Q: What does DD-PBE0 on HSE06 geometries give for Ta on the Hf site neighboring Y on the Hf site in monoclinic hafnium oxide (charge +1, spin 1/2, about C1 symmetry, nucleus: O with 2 Hf at 2.14 to 2.15 Å and 1 Y at 2.37 Å, with the most spin)?
A: The ¹⁷O Fermi contact term is -41.5 MHz, the ¹⁷O dipolar hyperfine coupling T (A∥ = a_iso + 2T) is -116 MHz, the ¹⁷O quadrupole coupling constant is -13.9 MHz and the Voronoi atomic spin population ρ is 0.775 electrons.

Q: What does r²SCAN on HSE06 geometries give for Pt on the Al site in α-alumina (R-3c) (charge -1, spin 1, about C3 symmetry, nucleus: O with 4 Al at 1.81 to 2.01 Å, 4.23 Å from the atom with the most spin, mean of 3 alike) (remark: in a test radical the isotropic part was over 25% off the all-electron value)?
A: The ¹⁷O Fermi contact term is -2.81 MHz and the ¹⁷O dipolar hyperfine coupling T (A∥ = a_iso + 2T) is -0.50 MHz.